Within DFT-r2SCAN, LiNd₂O₆Ru [P2₁/c] (remark: 4f moments left out) is found to have a decrease in cell volume on removing the least strongly bound Li atom of -3.9 Å^3 and a M_tot(cell with one Li atom removed) − M_tot(pristine cell) of 0.54 μ_B.